Computed values

According to r2SCAN+rVV10, the reaction AlHMe2 → AlC2H6* + H* (AlHMe2 = hydridodimethylaluminium) on amorphous SiO2 film surface with an areal OH density of 4.1/nm² (1.45 nm² supercell) (remark: one patch of a glass that a learned potential made; the slab has a lower form) has a dTS(H–Si) of the bond formed in the reaction of 2.21 angstrom, a dTS(O–Si) of the bond cleaved in the reaction of 1.72 angstrom and a lower bound for the imaginary normal-mode frequency of the first-order saddle point of 103 cm-1.